Computed values

Crystal  System  Theory  Remark  Initial-state O 1s core-level shift (CLS) from the mean O binding energy in the defect-free film [eV]  Initial-state chemical shift of the O 1s XPS binding energy from the same atom's defect-free value [eV]
low-density non-crystalline InGaZnO4 (mass density 4.75 g/cm³)  O atom (bonded to 2 In and 2 Zn; 2.80 Å from the defect) at an O vacancy holding two H (charge 0; as two H on metals; the missing O was bonded to 2 In, 1 Ga and 1 Zn; nearest metals In at 2.0 Å, Ga at 2.3 Å, In at 2.5 Å, Zn at 2.5 Å and Zn at 3.4 Å)  r2SCAN meta-GGA  not checked against measurements; a learned potential made the glass; with the core hole its sign may differ  0.33  0.20
amorphous oxide with a metal composition of In:Ga:Zn = 1:1:4  O atom (bonded to 1 Ga and 3 Zn; 3.05 Å from the defect) at an O vacancy holding one H (charge +1; as H on metal; the missing O was bonded to 4 Zn; nearest metals Zn at 1.9 Å, Zn at 2.1 Å, Zn at 2.4 Å, Zn at 2.8 Å and Zn at 2.9 Å)  r2SCAN meta-GGA  not checked against measurements; a learned potential made the glass; without the cell's charged background, about 0.2 eV higher per unit of positive charge; with the core hole its sign may differ  -0.07  0.05
amorphous oxide with a metal composition of In:Ga:Zn = 5:1:6  O atom (bonded to 2 In and 1 Zn; to 1 In and 3 Zn without the defect; 2.88 Å from the defect) at interstitial H (charge -1; as H on metal; nearest metals Zn at 1.6 Å, Zn at 1.7 Å, In at 2.7 Å, In at 3.4 Å and Ga at 3.6 Å)  r2SCAN meta-GGA  not checked against measurements; a learned potential made the glass; usually not the lowest form at this charge; includes a lasting rearrangement of the glass; without the cell's charged background, about 0.2 eV higher per unit of positive charge; with the core hole its sign may differ  -0.89  -0.86
amorphous In-Ga-Zn oxide (In:Ga:Zn = 2:1:1)  O atom (bonded to 3 In; 2.88 Å from the defect) at an O vacancy (charge +2; the missing O was bonded to 3 In and 1 Zn; nearest metals In at 2.4 Å, Zn at 2.5 Å, In at 2.6 Å, In at 2.6 Å and In at 3.4 Å)  r2SCAN meta-GGA  not checked against measurements; a learned potential made the glass; without the cell's charged background, about 0.2 eV higher per unit of positive charge; with the core hole its sign may differ  -0.38  0.20
amorphous oxide with a metal composition of In:Ga:Zn = 1:2:1  O atom (bonded to 1 In and 2 Ga; 2.78 Å from the defect) at an O vacancy (charge 0; the missing O was bonded to 1 In, 2 Ga and 1 Zn; nearest metals Ga at 1.6 Å, In at 1.7 Å, Ga at 2.5 Å, Zn at 2.6 Å and In at 3.8 Å)  r2SCAN meta-GGA  not checked against measurements; a learned potential made the glass; with the core hole its sign may differ  -0.41  -0.05
amorphous oxide with a metal composition of In:Ga:Zn = 4:2:3  O atom (bonded to 2 In and 2 Zn; 3.62 Å from the defect) at interstitial H (charge -1; as a hydroxyl; nearest metals Zn at 2.4 Å, Zn at 2.6 Å, Ga at 2.7 Å, In at 2.8 Å and In at 2.8 Å)  r2SCAN meta-GGA  not checked against measurements; a learned potential made the glass; metals trap two of the electrons, and in HSE06 such forms are almost never as stable as charge +1; without the cell's charged background, about 0.2 eV higher per unit of positive charge; with the core hole its sign may differ  -0.07  -0.01
amorphous oxide with a metal composition of In:Ga:Zn = 1:3:2  O atom (bonded to 3 In and 1 Zn; 3.17 Å from the defect) at an O vacancy holding one H (charge +1; as H on metal; the missing O was bonded to 1 In and 2 Ga; nearest metals Ga at 1.9 Å, Ga at 1.9 Å, In at 2.7 Å, Zn at 3.4 Å and In at 3.5 Å)  r2SCAN meta-GGA  not checked against measurements; a learned potential made the glass; without the cell's charged background, about 0.2 eV higher per unit of positive charge; with the core hole its sign may differ  0.03  0.14
amorphous In-Ga-Zn oxide (In:Ga:Zn = 10:1:1)  O atom (bonded to 4 In; 2.69 Å from the defect) at an O vacancy (charge 0; the missing O was bonded to 3 In; nearest metals In at 1.7 Å, In at 2.1 Å, In at 2.1 Å, In at 3.1 Å and In at 3.6 Å)  r2SCAN meta-GGA  not checked against measurements; a learned potential made the glass; with the core hole its sign may differ  0.41  0.28
amorphous oxide with a metal composition of In:Ga:Zn = 3:1:2  O atom (neighbours Ga at 1.83 Å (which has 4 O), Zn at 1.86 Å (4 O), In at 2.08 Å (5 O); 3.05 Å from the defect) at an O vacancy holding one H (charge +1; as H on metal; the missing O was bonded to 2 In, 1 Ga and 1 Zn; nearest metals In at 2.0 Å, In at 2.2 Å, Ga at 2.3 Å, Zn at 2.9 Å and Ga at 3.3 Å)  r2SCAN meta-GGA  not checked against measurements; a learned potential made the glass; without the cell's charged background, about 0.2 eV higher per unit of positive charge; with the core hole its sign may differ  -0.04  -1.09
amorphous oxide with a metal composition of In:Ga:Zn = 1:3:6  O atom (bonded to 1 In, 1 Ga and 1 Zn; 3.67 Å from the defect) at an O vacancy (charge 0; the missing O was bonded to 1 In, 1 Ga and 1 Zn; nearest metals Ga at 1.7 Å, In at 1.8 Å, Zn at 2.5 Å, Zn at 3.3 Å and Zn at 3.5 Å)  r2SCAN meta-GGA  not checked against measurements; a learned potential made the glass; with the core hole its sign may differ  -0.25  0.00
amorphous In-Ga-Zn oxide (In:Ga:Zn = 1:1:2)  O atom (bonded to 1 In and 3 Zn; 3.50 Å from the defect) at an O vacancy holding one H (charge +1; as H on metal; the missing O was bonded to 1 In, 1 Ga and 2 Zn; nearest metals Zn at 1.6 Å, In at 2.0 Å, Ga at 2.5 Å, Zn at 3.1 Å and Zn at 3.3 Å)  r2SCAN meta-GGA  not checked against measurements; a learned potential made the glass; includes a lasting rearrangement of the glass; without the cell's charged background, about 0.2 eV higher per unit of positive charge; with the core hole its sign may differ  -0.48  -0.34
amorphous oxide with a metal composition of In:Ga:Zn = 3:2:1  O atom (bonded to 3 In and 1 Ga; 3.96 Å from the defect) at interstitial H (charge +1; as a hydroxyl; nearest metals In at 2.6 Å, Ga at 2.6 Å, In at 2.8 Å, In at 3.1 Å and In at 3.1 Å)  r2SCAN meta-GGA  not checked against measurements; a learned potential made the glass; includes a lasting rearrangement of the glass; without the cell's charged background, about 0.2 eV higher per unit of positive charge; with the core hole its sign may differ  0.14  -0.05
am-In2O3  O atom (bonded to 4 In; 3.58 Å from the defect) at interstitial H (charge +1; as a hydroxyl; nearest metals In at 2.9 Å, In at 2.9 Å, In at 2.9 Å, In at 3.1 Å and In at 3.1 Å)  r2SCAN meta-GGA  not checked against measurements; a learned potential made the glass; without the cell's charged background, about 0.2 eV higher per unit of positive charge; with the core hole its sign may differ  -0.18  0.00
amorphous oxide with a metal composition of In:Ga:Zn = 2:1:3  O atom (neighbours Zn at 1.85 Å (which has 3 O), Zn at 1.99 Å (4 O), In at 2.25 Å (6 O); 3.67 Å from the defect) at interstitial H (charge -1; as H on metal; nearest metals In at 1.8 Å, In at 2.5 Å, In at 2.9 Å, In at 3.2 Å and Zn at 3.3 Å)  r2SCAN meta-GGA  not checked against measurements; a learned potential made the glass; usually not the lowest form at this charge; without the cell's charged background, about 0.2 eV higher per unit of positive charge; with the core hole its sign may differ  -0.14  -0.73
amorphous oxide with a metal composition of In:Ga:Zn = 3:1:1  O atom (bonded to 3 In and 1 Ga; 3.72 Å from the defect) at interstitial H (charge +1; as a hydroxyl; nearest metals In at 2.4 Å, In at 2.8 Å, Zn at 2.8 Å, In at 2.8 Å and In at 2.9 Å)  r2SCAN meta-GGA  not checked against measurements; a learned potential made the glass; without the cell's charged background, about 0.2 eV higher per unit of positive charge; with the core hole its sign may differ  -0.20  -0.04
amorphous Ga-Zn oxide (Ga:Zn = 2:1)  O atom (bonded to 2 Ga and 1 Zn; 2.81 Å from the defect) at an O vacancy holding one H (charge -1; as H on metal; the missing O was bonded to 3 Ga; nearest metals Ga at 1.8 Å, Ga at 2.4 Å, Ga at 2.5 Å, Ga at 2.6 Å and Zn at 3.0 Å)  r2SCAN meta-GGA  not checked against measurements; a learned potential made the glass; metals trap two of the electrons, and in HSE06 such forms are almost never as stable as charge +1; without the cell's charged background, about 0.2 eV higher per unit of positive charge; with the core hole its sign may differ  0.08  -0.16
In-Ga-O in the amorphous phase (In:Ga at. ratio 1:5)  O atom (bonded to 1 In and 2 Ga; 2.39 Å from the defect) at interstitial H (charge -1; as a hydroxyl; nearest metals Ga at 2.4 Å, Ga at 2.4 Å, In at 2.5 Å, In at 2.6 Å and Ga at 3.0 Å)  r2SCAN meta-GGA  not checked against measurements; a learned potential made the glass; metals trap two of the electrons, and in HSE06 such forms are almost never as stable as charge +1; without the cell's charged background, about 0.2 eV higher per unit of positive charge; with the core hole its sign may differ  -0.12  -0.44
amorphous In-Ga-Zn oxide (In:Ga:Zn = 2:2:1)  O atom (bonded to 2 Ga and 1 Zn; 3.06 Å from the defect) at interstitial H (charge -1; as a hydroxyl; nearest metals Zn at 2.2 Å, In at 2.5 Å, In at 2.6 Å, Ga at 2.7 Å and Zn at 2.7 Å)  r2SCAN meta-GGA  not checked against measurements; a learned potential made the glass; metals trap two of the electrons, and in HSE06 such forms are almost never as stable as charge +1; includes a lasting rearrangement of the glass; without the cell's charged background, about 0.2 eV higher per unit of positive charge; with the core hole its sign may differ  -0.06  0.11
Ga-Zn-O in the amorphous phase (Ga:Zn at. ratio 5:1)  O atom (bonded to 3 Ga; 3.96 Å from the defect) at an O vacancy (charge 0; the missing O was bonded to 2 Ga and 2 Zn; nearest metals Zn at 1.6 Å, Ga at 1.6 Å, Zn at 2.2 Å, Ga at 2.3 Å and Ga at 3.2 Å)  r2SCAN meta-GGA  not checked against measurements; a learned potential made the glass; with the core hole its sign may differ  -0.25  -0.02
amorphous In-Ga-Zn oxide (In:Ga:Zn = 5:1:3)  O atom (bonded to 3 In and 1 Zn; 3.71 Å from the defect) at interstitial H (charge -1; as H on metal; nearest metals In at 1.8 Å, Zn at 1.9 Å, In at 2.3 Å, Ga at 2.5 Å and Zn at 3.4 Å)  r2SCAN meta-GGA  not checked against measurements; a learned potential made the glass; usually not the lowest form at this charge; without the cell's charged background, about 0.2 eV higher per unit of positive charge; with the core hole its sign may differ  0.12  0.04
In-Zn-O in the amorphous phase (In:Zn at. ratio 1:1)  O atom (bonded to 3 In and 1 Zn; 2.62 Å from the defect) at interstitial H (charge -1; as H on metal; nearest metals Zn at 1.7 Å, In at 1.8 Å, Zn at 2.5 Å, In at 2.8 Å and Zn at 3.3 Å)  r2SCAN meta-GGA  not checked against measurements; a learned potential made the glass; usually not the lowest form at this charge; without the cell's charged background, about 0.2 eV higher per unit of positive charge; with the core hole its sign may differ  0.06  -0.40
amorphous oxide with a metal composition of In:Ga:Zn = 1:4:1  O atom (bonded to 3 Ga; to 3 Ga and 1 Zn without the defect; 2.89 Å from the defect) at an O vacancy holding one H (charge +1; as H on metal; the missing O was bonded to 1 In and 2 Ga; nearest metals Zn at 2.0 Å, In at 2.3 Å, Ga at 2.7 Å, Ga at 3.1 Å and Ga at 3.4 Å)  r2SCAN meta-GGA  not checked against measurements; a learned potential made the glass; includes a lasting rearrangement of the glass; without the cell's charged background, about 0.2 eV higher per unit of positive charge; with the core hole its sign may differ  0.71  0.14